Simulation summary

* Bi2AsS (R-3m): DFT (r2SCAN) density of states within about 0.2 eV of the Fermi level 0.478 states/eV per atom, mean Fermi velocity 8.792 10⁵ m/s, elastic constant C11 85.58 GPa, elastic constant C12 50.08 GPa, elastic constant C13 58.99 GPa, elastic constant C33 112.2 GPa